Computed values

## diamond-cubic Ge (Fd-3m), interstitial Ti, at the measured lattice, charge +1, spin 3/2, about Td symmetry, nucleus: Ge with 4 Ge at 2.44 to 2.45 Å, 4.71 Å from the atom with the most spin, mean of 12 alike
DD-PBE0 on HSE06 geometries results
remark: the isotropic part lacks core polarization
isotropic ⁷³Ge hyperfine constant: -0.91 MHz
⁷³Ge dipolar hyperfine constant T (A∥ = a_iso + 2T): 0.03 MHz